[transition-state theory on rev-vdW-DF2//r2SCAN+rVV10 (no better than guessing on published processes)] bare Si(100), with buckled dimers (p(2×2)) versus dried amorphous SiO2, with strained, exposed Si and 1.4 free OH per nm², initial uptake of SnCl4 with no inhibitor, precursor at 10 Pa (remark: this method missed its lab check on sticking probabilities; first steps on ideal surfaces, not a film's selectivity; one patch of a glass that a learned potential made; the slab has a lower form; this approach missed its lab check on selectivity; uptake on bare Si may be too high): log10 of the uptake rate on bare Si over that on dried SiO2 (250 °C) = 4.4, log10 of the uptake rate on bare Si over that on dried SiO2 (400 °C) = 4.3, log10 of the uptake rate on bare Si over that on dried SiO2 (550 °C) = 4.4
[DFT (r2SCAN)] La replacing Hf in the TiN(001)/m-HfO₂(010)/TiN(001) stack with 7.5 additional O per square nanometre, 3.0 Å from the electrode's outer plane at interface 1, in the monoclinic HfO2, at a site bonded to 7 O, 9.4×10¹³ per cm² (remark: one site in one model; includes another atom's leaving its site; includes a wider rearrangement of the stack; not checked against measurements): E_form at the electrode EF vs. dhcp La and hcp Hf = 1.79 eV
[RPBE//r2SCAN+rVV10] β-phase Si₃N₄ (0001) surface functionalized with OH at 6.0 groups/nm² and NH at 6.0 groups/nm², etch step (*N)2(*NH)Si(OH) + HF(g) → (*N)2(*NH)SiF + H2O(g) (HF replacing OH, with a neighbouring group of the surface as the proton's relay), 1.50 nm² cell (remark: r2SCAN+rVV10 missed its lab check on barriers; a higher saddle may lie on the way; the saddle covers only a later part of the step; the surface is metastable, as it has a lower form): E(TS) − E(adsorbed reactants) = 1.95 eV, transition-state energy minus the sum of the isolated reactant energies = 1.68 eV
[HSE06 at r2SCAN's lattice] diamond (carbon), Bᵢ, charge +1, Cs but nearly C2v symmetry, local vibrational mode: the 2nd highest of 2 (remark: the structure may be metastable in r2SCAN): harmonic frequency = 1531 cm^-1
[optB88-vdW//rev-vdW-DF2] the reaction 2 MoOCl4(g) + 7 SiH2I2(g) → MoSi2(s) + MoO2Cl2(g) + 3/2 SiCl4(g) + 7/2 SiI4(g) + 7 H2(g) (remark: this method missed its lab check, putting depositions too far uphill): electronic contribution to the reaction energy = -4.82 eV, free energy change of the reaction at 200 °C, 1 bar of each gas = -6.33 eV, free energy change of the reaction at 300 °C, 1 bar of each gas = -6.60 eV, free energy change of the reaction at 400 °C, 1 bar of each gas = -6.88 eV
[r2SCAN+rVV10] wz-GaN:Zn,Ti with 16.7% Zn and 16.7% Ti as percentages of all cation sites, stress-free, one quasi-random Ga32Zn8Ti8N48 cell: effective number of nearest neighbors of N = 3.9, average bond length lav of N = 1.952 Å
[RPBE//r2SCAN+rVV10] HfF₄ in the amorphous phase, reaction Hf* + NH3(g) → Hf(NH3)* at a top Hf atom (originally bonded to 6 F), 1.39 nm² cell (remark: not checked against measurements; one site of one small amorphous model): reaction energy of the ligand's uptake = -0.96 eV
[r2SCAN on HSE06 geometries] alpha-aluminium oxide (space group R-3c), nearest-neighbor V_{Al}–Cl_{O} pair, charge -1, spin 1/2, about C1 symmetry, nucleus: Al with 6 O at 1.85 to 1.97 Å, 3.01 Å from the atom with the most spin: ²⁷Al nuclear quadrupole coupling constant (NQCC) = 1.52 MHz, net spin within the atom's Voronoi cell = -0.001 electrons
[LAK on r2SCAN geometries] amorphous InGaZnO₄ generated with a cooling rate of 3 K/ps, O atom (neighbours Ga at 1.99 Å (which has 5 O), Zn at 2.00 Å (4 O), In at 2.27 Å (6 O), In at 2.44 Å (6 O); H at 2.19 Å; 2.2 Å from the defect) at interstitial H (charge 0; as H on metal; nearest metals Zn at 1.7 Å, Ga at 2.2 Å, Ga at 2.7 Å, In at 2.9 Å and Zn at 3.2 Å) (remark: a learned potential made the glass; this form is never the stable one in HSE06): isotropic component of the ¹⁷O hyperfine tensor = -76.0 MHz, principal ¹⁷O HFCC (smallest in magnitude) = -40.0 MHz, ¹⁷O HFC tensor principal value of intermediate magnitude = -40.0 MHz, largest-magnitude principal value of the ¹⁷O hyperfine tensor = -147 MHz
[scalar-relativistic Hartree-Fock] free pair of neutral cadmium and lanthanum atoms, lowest electronic state found, head-on collision, by centre-of-mass energy (remark: not checked against measurements): distance of closest approach r0 at E = 1000 eV = 0.736 Å, distance of closest approach r0 at E = 3000 eV = 0.531 Å
[scalar-relativistic ωB97M-V] an isolated pair of neutral Zn and Cd atoms, lowest electronic state found, spin-unrestricted (remark: unlike r2SCAN's): net unpaired electron count at an internuclear distance of 1.4 Å = 0.00
[LDA on r2SCAN+rVV10 geometries] free-standing (110) slab of monoclinic (P21/c) HfO₂ with 8 cation layers, with 1 HF taken up on each face per 38 Å² cell (remark: not checked against measurements; sensitive to the arrangement of H): size of the vacuum-level shift from one face to the other = 0.00 eV
[a collision-limit estimate on r2SCAN-D4//PBE0-D3(BJ)] gas-phase reaction InMe2(NiPr2) → InMe2 + NiPr2 (remark: not checked against measurements): maximum possible log10 k∞ at 200 °C, k∞ in s⁻¹ = -5.4, maximum possible log10 k∞ at 300 °C, k∞ in s⁻¹ = -1.0, maximum possible log10 k∞ at 400 °C, k∞ in s⁻¹ = 2.2
[optB88-vdW//r2SCAN+rVV10] a-SiO₂ with an OH site density of 4.1 sites/nm², reaction [C2F3O2]* + Hf(NMe2)4 → NMe2* + [C2F3O2]Hf(NMe2)3 (Hf(NMe2)4 = tetrakis(dimethylamido)hafnium) at a full inhibitor layer of CF3COOH (bound by CF3COOH + OH* → C2O2F3* + H2O; 3.4 per nm²), 1.45 nm² cell (remark: not checked against measurements; one patch of a glass that a learned potential made; the separated products may be too high; the slab has a lower form): energy of the separated products relative to the separated reactants = -1.11 eV
[r2SCAN+rVV10] H-terminated Ge(001)-(2×1) with a single P atom as the dimer partner of the first atom, reaction H* + H* → H2(g) (recombinative desorption) at neighbouring atoms of two dimers in one row (Ge-H and Ge-H), no H on P, 2.56 nm² cell: zero-point correction to the activation barrier = -0.09 eV, ZPE contribution to the reaction energy, taken to the separated products = -0.14 eV
[DFT-PBEsol] fluorite-type cobalt disilicide (space group Fm-3m), V_{Co}-mediated Ti_{Co} diffusion, path: the lowest for long-range travel (remark: not checked against measurements): migration barrier Em = 2.85 eV, pressure derivative of the migration barrier, dE_m/dP = 6.2 Å^3, dE_m/dε for in-plane biaxial strain, (001) plane (ε > 0 in tension, min. over orientations) = -188 meV/%, dE_m/dε for in-plane biaxial strain, (001) plane (ε > 0 in tension, max. over orientations) = 70 meV/%, lowest (signed) strain coefficient of the migration energy among orientations, under uniaxial tension along [100] = -98 meV/%, maximum strain derivative of the migration barrier over orientations, uniaxial stress along [100] (tensile strain positive) = 62 meV/%
[optB88-vdW//r2SCAN+rVV10] bare Mo(110), reaction MoO2Cl2 → MoO2Cl2* (between the inhibitors) at a full inhibitor layer of 1-hexyne (bound by BuCCH → C6H9* + ½ H2; 5.9 per nm²), less one molecule per cell,, 1.54 nm² cell (remark: not checked against measurements; the top may be a constrained point on the way into the layer): transition-state level, with the zero of energy at the separated reactants = -0.24 eV, ETS − EIS, with the adsorbed state as initial state (IS) = 0.49 eV
[DFT (LDA)] perovskite SrTiO₃:Ce (1 Ce_Ti per 4 f.u.), stress-free, space group P1, pseudocubic axes a ≤ b ≤ c (remark: the same calculation in PBEsol on the r2SCAN+rVV10 structure missed its lab check): optical relative permittivity parallel to a = 5.70, relative permittivity at optical frequencies for E ∥ b = 5.68, ε^∞_cc = 5.37
[B2GP-PLYP-D3(BJ)//ωB97X-D3(BJ)] gaseous Cu(acac)(OH2), name: (acetylacetonato)(aqua)copper (remark: not checked against measurements): EA (adiabatic, anion made up of loosely associated fragments) = 0.07 eV, vertical detachment energy (VDE) of the anion as a loosely bound fragment complex = 1.19 eV
[PBEsol + Boltzmann transport with a constant mean free path] Sn₃GaHf₅ (space group P6₃/mcm), r2SCAN structure (remark: not checked against measurements): transverse orbital magnetoresistance ratio averaged over three axes for field times mean free path of 100 T nm = 4.5 %, transverse orbital magnetoresistance ratio averaged over three axes for field times mean free path of 1000 T nm = 85 %, three-axis-averaged longitudinal orbital magnetoresistance at Bλ = 100 T·nm = 1.8 %, three-axis-averaged longitudinal orbital magnetoresistance at Bλ = 1000 T·nm = 23 %
[RPBE] pseudomorphic Os/Cu(111) (remark: the same calculation in r2SCAN+rVV10 missed its lab check on wetting): energy cost per film atom of growing monolayer 1 from strain-free bulk metal (negative when wetting is favoured) = 1.00 eV, differential formation energy per atom of monolayer 2 (reference: unstrained bulk metal) = 0.33 eV, differential formation energy per atom of monolayer 3 (reference: unstrained bulk metal) = 0.35 eV, difference in surface energy between the 1 ML-covered and clean substrate, film atoms referenced to the bulk metal = 2.75 J/m², monolayer binding energy per adatom, relative to atoms in vacuum, for the first ML (> 0 if bound) = 6.59 eV, energy per atom to bury the first monolayer beneath the top substrate layer = -0.04 eV
[LAK on r2SCAN geometries] amorphous In-Ga-Zn-O (In:Ga:Zn = 10:1:1), O atom (bonded to 4 In; 3.11 Å from the defect) at an O vacancy holding one H (charge +1; as H on metal; the missing O was bonded to 4 In; nearest metals In at 2.0 Å, In at 2.3 Å, In at 2.6 Å, In at 2.7 Å and Ga at 3.4 Å) (remark: such values missed their lab check; a learned potential made the glass): ¹⁷O quadrupole coupling C_Q (eQV_zz/h) = 3.11 MHz
[HSE06-D3(BJ)//r2SCAN+rVV10] clean GaN(10-10) surface with one substitutional scandium atom at the nearest like top-layer site not directly bonded to the reacting site, reaction NH3(g) → NH2* + H* (dissociative adsorption; NH2 goes to the Ga atom and H to the N atom) at two bonded surface atoms (bare Ga and bare N), 1.32 nm² cell (remark: not checked against measurements): E_rxn (product vs. separated reactants) = -2.86 eV
[HSE06 on r2SCAN+rVV10 geometries] Sm-doped antipolar orthorhombic Pbca Hf₀.₅Zr₀.₅O₂ with 12.5% Sm on the cation sites and 3.12% charge-compensating O vacancies on the O sites, stress-free, one quasi-random Hf14Zr14Sm4O62 cell (remark: not checked against measurements; 4f levels left out): computed bandgap energy (counting any defect levels) = 5.26 eV